First-principles data

Q: What does HISS give for trigonal TlCrOsO₆(11-20) (P312) (10.2 Å film)?
A: The electron affinity χ is 6.53 eV.